{"formula": "trigonal Cs3NaAg2F9", "sg": "P-3m1", "xc": "r2SCAN meta-GGA", "m_e* (DOS) [m₀]": 5.3, "300 K effective density of conduction-band states N_C [cm⁻³]": 3.1e+20, "spacing of the two lowest conduction bands in the spin channel of the CBM [eV]": 0.01, "effective mass of a hole (m*_h) [m₀]": 5.7, "hole DOS effective mass [m₀]": 7.1, "N_v at 300 K [cm⁻³]": 4.8e+20}